Calculated properties

quartz (SiO2) in P3_221, no. 154, Mg_Si-P_Si pair, total magnetic moment 1 μB for q = -2 and 0 μB for q = -3
functional: DD-r²SCAN
remark: one charge is never the lowest (negative U); the pair isn't bound at some charges; an unsure charge correction
(2−/3−) level relative to the valence band maximum: 8.62 eV
(2−/3−) level's depth below the conduction band minimum: 1.96 eV

m-ZrO2, Al_Zr-Al_Zr pair, charge -1, spin 1/2, about C1 symmetry, nucleus: Al with 6 O at 1.88 to 2.01 Å, part of the defect, 1.92 Å from the atom with the most spin
functional: r²SCAN on HSE06 geometries
remark: this charge is never the stable one; the isotropic part lacks core polarization
²⁷Al isotropic hyperfine coupling constant: -20.3 MHz
b(²⁷Al) = (A∥ − A_iso)/2: 0.88 MHz

rutile TiO2, point defect Rh_Ti, magnetic moment 2 μB in charge state +1 and 1 μB in charge state 0, metastable configuration in charge states +1 and 0
functional: r2SCAN meta-GGA
remark: depends on the cell's size; such energies were too low in their lab check
classical (Franck-Condon) emission energy for radiative electron capture at charge +1: 1.22 eV

Co(CO)4* → Co(CO)3* + CO* step on a mixed Al/Co-terminated CoAl(110) slab carrying 4.4 co-adsorbed H per nm², slab area 0.91 × 10⁻¹⁴ cm² per cell
functional: rev-vdW-DF2
transition-state Co–C bond length for the bond being broken: 2.60 angstrom
abs(ν_imag) at the TS, rigid slab: 37 1/cm
q_Bader(ads) at the TS: -1.23 e
ΔZPE‡ (forward): -0.01 eV

Ir(100) with one Ir atom 1.8 Å below the surface replaced by Nb
functional: r²SCAN+rVV10 on rescaled rev-vdW-DF2 geometries
remark: the same calculation in rev-vdW-DF2 missed its lab check on pure metals; the real surface reconstructs, unlike this one
Nb_Ir defect formation energy with chemical potentials from solid Nb and solid Ir: -2.44 eV
segregation energy E_seg with respect to the same type of site at a depth of 3.8 Å (negative if this site is favoured): -0.55 eV

clean Mo(110), band of the antisymmetric Mo-C stretch of C bonded to three Mo, O and W (the 3rd highest in wavenumber of 3 such; one mode per cell) at the reacting site after the step W(CO)6 → W(CO)5* + CO*, computational cell 1.1 nm² in area
functional: r²SCAN+rVV10
remark: the product may have lower forms
average interatomic distance in the bonds that stretch: 2.214 angstrom
Cartesian force constant of the bonded pair projected onto the bond axis: 4.2 eV/Å²
portion of the band attributable to the stated motion: 20 %

amorphous oxide with a metal composition of In:Ga:Zn = 10:1:1, O atom (bonded to 3 In and 1 Zn; 2.72 Å from the defect) at an O vacancy (charge +2; the missing O was bonded to 2 In and 1 Zn; nearest metals Zn at 1.7 Å, In at 2.5 Å, In at 2.6 Å, In at 3.4 Å and In at 3.5 Å)
functional: r2SCAN meta-GGA
remark: not checked against measurements; a learned potential made the glass; without the cell's charged background, about 0.2 eV higher per unit of positive charge; with the core hole its sign may differ
ΔEB(O 1s, initial state) with respect to the pristine-film O average: 0.31 eV
initial-state O 1s core-level shift (CLS) from the same atom's binding energy in the pristine structure: 0.56 eV

GeS2 (amorphous), one HCl molecule, at rest in the deepest energy well of a single cell, centered 3.18 Å from the closest atom of the undisturbed matrix, with a closest contact of 2.30 Å between H and S
functional: r²SCAN+rVV10
remark: a learned potential made the glass; for the intact gas, which may also react with the glass
rigid-host harmonic ω_max of the guest: 2550 1/cm
2nd highest harmonic vibrational wavenumber of the guest in the rigid glass: 450 1/cm
3rd highest harmonic frequency of the guest (host atoms fixed): 350 1/cm
4th highest harmonic frequency of the guest (host atoms fixed): 100 1/cm
5th highest harmonic frequency of the guest (host atoms fixed): 80 1/cm
6th highest harmonic frequency of the guest (host atoms fixed): 70 1/cm

amorphous In-Zn oxide (In:Zn = 1:3), O atom (bonded to 1 In and 3 Zn; 3.25 Å from the defect) (the higher in coupling of 2 such) at an O vacancy holding one H (charge +1; as H on metal; the missing O was bonded to 1 In and 3 Zn; nearest metals Zn at 2.0 Å, Zn at 2.1 Å, In at 2.4 Å, Zn at 2.8 Å and Zn at 3.4 Å)
functional: LAK on r²SCAN geometries
remark: such values missed their lab check; a learned potential made the glass
¹⁷O NMR quadrupolar coupling parameter C_Q: 3.19 MHz

BN in F-43m, Mg on B's site next to interstitial H, in its lowest form at each charge
functional: HSE06 hybrid DFT
remark: not checked against measurements
P_min (q = 0), lowest principal value of the elastic dipole tensor Pij (P > 0 for expansion): 26.6 eV
middle principal value of the elastic dipole tensor Pij at q = 0 (positive = expands the crystal): 32.6 eV
elastic dipole tensor, max. principal value (q = 0, > 0 for expansion): 32.6 eV

aqueous conversion of [Zr(C3H7NO2)(OH)4(H2O)] (distorted octahedral, singlet, ligand bound by 1 carboxyl O, protonated at amine N) to [Zr(C3H6NO2)(OH)3(H2O)2] (capped octahedral, singlet, ligand bound by 1 amine N and 1 carboxyl O), balanced by liquid water; ligand, in any protonation state: β-alaninate
functional: PBE0-D3(BJ)/SMD//B3LYP-D4 with no outer waters
remark: not checked against measurements
standard Gibbs energy change at 25 °C: 19.9 kJ mol⁻¹

isolated Ni atom adsorbed on graphene at +1.5% biaxial strain
functional: rev-vdW-DF2
remark: the same calculation in r2SCAN+rVV10 missed its lab check on metal adatoms; the program warned about an electronic state
energy change on adsorbing an isolated atom on the surface (negative if bound): -1.712 eV

polar o-HfO2 (Pca21) with 12.5% Y on the cation sublattice in adjacent-site clusters and 3.12% compensating vacancies on the O sublattice, uniform switching with interconversion of polar and spacer layers, Hf28Y4O62 supercell, no external stress
functional: r2SCAN meta-GGA
remark: the same calculation in r2SCAN+rVV10 missed its lab check; real films switch at far lower fields
Ec (intrinsic, max. path slope, forward): 10.9 MV/cm
backward-switching intrinsic Ec, from the steepest gradient of the energy–polarization path: 3.7 MV/cm

hydrogen-passivated Ge(100)-2×1 surface with one hydrogen atom on each dimer atom, etch step F2(g) → F (on a further Ge) + F (on the site's own Ge), with none of the surface's bonds parted, though Ge-Ge is stretched to 3.0 Å (the first reaction of F2 near the Ge-Ge back bond of (*Ge)2(*GeH)GeH), simulation box with 1.28 nm² in-plane area
functional: HSE06-D3(BJ)//r²SCAN+rVV10
remark: not checked against measurements; its electronic state is in doubt
E_rxn (product minus isolated reactants): -3.68 eV

β-Si3N4(0001) with 6.0 NH2 and 6.0 NH per nm², Cl atom (in Cl3H5HfN3Ti; bonded to Ti; accepting 2 H bonds from N) of the adsorbed product of the step Hf-N-H* + TiCl4 → Hf-N-TiCl3* + HCl (earlier: HfCl4 binds at N-H and loses Cl as HCl, then NH3 replaces the grafted group's Cl with NH2, releasing HCl (three times)), coverage 0.67 per nm²
functional: r²SCAN+rVV10
remark: the product may have lower forms
Cl–Ti bond length: 2.54 angstrom
smallest hydrogen–acceptor separation in hydrogen bonds donated to this atom by nitrogen: 2.26 angstrom
perpendicular height above the outermost heavy atom of the adsorbate-free substrate: 2.1 angstrom

cubic GaAs, point defect S_As, lowest-energy structure taken separately for each charge
functional: DD-r²SCAN
principal value of the isotropic elastic dipole tensor, P, for q = +1 and EF = E_VBM (positive = expansive): -0.9 eV

rutile SnO2 in P42/mnm, Cd on Sn's site, charge 0, spin 1, about D2h symmetry, nucleus: Sn with 6 O at 2.06 Å, 7.07 Å from the atom with the most spin, mean of 2 alike
functional: r²SCAN on HSE06 geometries
Voronoi spin population of the atom: 0.001 electrons

gas-phase V(N(CH3)2)4 + HCOOH → V(N(CH3)2)3(HCOO) + HN(CH3)2
functional: ωB97X-D3(BJ)
doublet TS entropy relative to isolated reactants (T = 298 K, p = 1 bar): -191.4 J/(mol K)
zero-point energy correction to the activation enthalpy from separated reactants (doublet pathway): 3.6 kJ mol⁻¹

ZrO2 in the monoclinic P21/c phase, V substituting on 3.12% of cation sites and N on 1.56% of anion sites, stress-free, Zr31VO63N SQS supercell, one configuration
functional: r2SCAN meta-GGA
remark: not checked against measurements
energy relative to the polar o-phase (Pca2_1): -48.3 meV per formula unit

amorphous oxide with a metal composition of In:Ga:Zn = 1:3:6, O atom (of those within 4 Å) whose 1s level changes most at an O vacancy (charge 0)
functional: LAK with a full core hole on r²SCAN geometries
remark: such values missed their lab check; a learned potential made the glass; some sites may ionize in a larger cell; some sites include a lasting rearrangement of the glass
photon energy at which the O K-edge absorption cross-section rises to 0.25 Mb (mean of 33 sites, 1 eV broadening, calibrated on the experimental ZnO peak): 531.81 eV
photon energy at which the O K-edge absorption cross-section rises to 0.25 Mb (lowest of 33 sites, 1 eV broadening, calibrated on the experimental ZnO peak): 530.56 eV
O K-edge XANES onset energy (maximum across 33 sites, 0.25 Mb cross-section criterion, 1 eV broadening, energy scale aligned with the measured ZnO peak): 532.95 eV
standard deviation (1σ) of the O K-edge absorption onset over 33 sites: 0.53 eV
O K-edge absorption onset averaged over the 3 sites bonded to 1 Ga and 2 Zn (0.25 Mb threshold, 1 eV broadening, calibrated to the measured ZnO peak): 532.00 eV

complex of Al(SiCl3)(CH3)Cl with SiCl3CH3 resulting from gas-phase silyl group transfer between Al(CH3)2Cl and Si2Cl6, multiplicity: singlet
functional: PBE0-D3(BJ)//ωB97X-D3(BJ)
remark: not checked against measurements
298 K enthalpy referenced to the isolated reactants: -70.6 kJ mol⁻¹

CaMgSi2O6 (amorphous), one N2 molecule, site of lowest insertion energy in one supercell, nearest atom of the unperturbed glass 2.26 Å from its center, tightest contact N–O 2.43 Å
functional: PBE0-D3(BJ) on r²SCAN+rVV10 geometries
remark: not checked against measurements; a learned potential made the glass
E_sol (vs. free gas, < 0 if bound): 0.60 eV

amorphous In-Ga-Zn oxide (In:Ga:Zn = 1:2:1), O atom (bonded to 1 In, 1 Ga and 1 Zn; 3.11 Å from the defect) at an O vacancy (charge 0; the missing O was bonded to 2 In and 1 Ga; nearest metals Zn at 1.5 Å, Ga at 1.8 Å, In at 2.2 Å, In at 2.4 Å and In at 3.7 Å)
functional: HSE06 on r²SCAN geometries
remark: such values missed their lab check; a learned potential made the glass
¹⁷O NMR quadrupolar coupling parameter C_Q: 5.64 MHz

AlH3(N(CH3)3) adsorbed on Al/Rh-terminated RhAl(110) precovered with 15.8 Al per nm², slab area 1.01 × 10⁻¹⁴ cm² per cell
functional: rev-vdW-DF2
remark: this method missed its lab check on clean surfaces; the surface itself rearranges; an adsorbed state may be short-lived
adsorption energy E_ads (negative = bound): -1.30 eV